Computed values

Compound, Space group, System, Method, Least direct gap by G0W0 from HSE06 [eV], Excess of the least direct gap over the band gap by G0W0 from HSE06 [eV]
ordered ZnSn₀.₅Ge₀.₅As₂, "I4̄, No. 82", start: HSE06, G0W0@HSE06, 1.04, 0.00